First-principles data

formula; symmetry; case; expt.; theory; remark; result
3R-MoS2; R3m; C on S's site, on the 3a site with 3 Mo neighbours at a mean 2.40 Å; -; r²SCAN+rVV10 with HSE06 band edges; -; "transition level above valence band (0/-1) 0.69 eV; transition level below conduction band (0/-1) 0.74 eV"
m-HfO2; -; Hf monovacancy, net spin 1 μB at charge -1 and 0 μB at charge -2, in a metastable form at charge -2; -; DD-r²SCAN; one charge is never the lowest (negative U); "transition level above valence band (-1/-2) 2.88 eV; transition level below conduction band (-1/-2) 3.70 eV"
4H-SiC; P6_3mc; Ba-for-C substitution, on the 2b site with 4 Si neighbours at a mean 1.88 Å; -; G0W0@r²SCAN + r²SCAN relaxation energies; "an unsure finite-size correction; a charge may not be stable; the host's gap may be too narrow; not converged with the cell's size; not checked against measurements"; "transition level above valence band (+5/+4) 0.41 eV; transition level above valence band (+4/+3) 0.65 eV"
h-BN; -; Au-for-B substitution; -; HSE06; "spin-orbit coupling matters here, and is left out; less sure for a partly filled d or f shell; the host's gap may be too narrow"; "transition level above valence band (+1/0) 0.83 eV; transition level below conduction band (+1/0) 4.68 eV; transition level above valence band (0/-1) 2.94 eV; transition level below conduction band (0/-1) 2.57 eV; transition level above valence band (-1/-2) 3.62 eV; transition level below conduction band (-1/-2) 1.89 eV"
diamond cubic Si; Fd-3m; B on Si's site next to interstitial C, in its lowest form at each charge; -; HSE06; -; "transition level above valence band (0/-1) 1.11 eV; pressure coefficient of the transition level's height above the valence band (0/-1) -11 meV/GPa; pressure coefficient of the transition level's depth below the conduction band (0/-1) -6 meV/GPa"
β-Si3N4; P6_3/m; Se-for-N substitution, on the N site with 3 Si neighbours at a mean 1.73 Å, net spin 1 μB at charge +2 and 0 μB at charge +1, in a metastable form at charge +1; -; HISS; this method missed its lab check; "transition level above valence band (+2/+1) 0.66 eV; transition level below conduction band (+2/+1) 5.96 eV"
HfZrO4; Pc; Au on Hf's site, an ordered alloy, in its lowest form at each charge; -; DD-r²SCAN; not checked against measurements; "transition level above valence band (0/-1) 1.83 eV; pressure coefficient of the transition level's height above the valence band (0/-1) -2 meV/GPa; pressure coefficient of the transition level's depth below the conduction band (0/-1) 16 meV/GPa"
rhombohedral ZnInGaO4; R3m; Zr-for-Zn substitution; -; r²SCAN with HSE06 band edges + a hydrogenic model with r²SCAN's band mass; "less sure for a partly filled d or f shell; the host's gap may be too narrow"; "transition level above valence band (+2/+1) 2.92 eV; transition level below conduction band (+2/+1) 0.11 eV; transition level above valence band (+1/0) 3.00 eV; transition level below conduction band (+1/0) 0.03 eV"
polar orthorhombic ZrO2; -; Mo-for-Zr substitution; -; G0W0@r²SCAN + r²SCAN relaxation energies; "less sure for a partly filled d or f shell; a charge may not be stable; the carriers may be the host's own; the host's gap may be too narrow; not converged with the cell's size; not checked against measurements"; transition level above valence band (-3/-4) 5.25 eV
quartz (SiO2); P3_221; Au in an interstitial position, net spin 0 μB at charge +1 and 1 μB at charge 0; -; HISS; "one charge is never the lowest (negative U); this method missed its lab check"; "transition level above valence band (+1/0) 6.05 eV; transition level below conduction band (+1/0) 2.92 eV"
greenockite (CdS); -; Ag-for-Cd substitution; CdS (P63mc): defect level above the valence band 260 meV (for Ag, acceptor); DD-RSH-CAM; "a charge may not be stable; less sure for a partly filled d or f shell; a lower state may be missing; this method missed its lab check"; "transition level above valence band (+1/0) 0.63 eV; transition level below conduction band (+1/0) 2.18 eV; transition level above valence band (0/-1) 0.80 eV; transition level below conduction band (0/-1) 2.01 eV"
α-Al2O3; R-3c; F on O's site next to a vacancy of O, in its lowest form at each charge; -; r2SCAN; "its two charges lie on unlike sites or axes; not checked against measurements"; "transition level above valence band (+1/0) 5.90 eV; pressure coefficient of the transition level's height above the valence band (+1/0) 21 meV/GPa; pressure coefficient of the transition level's depth below the conduction band (+1/0) 29 meV/GPa"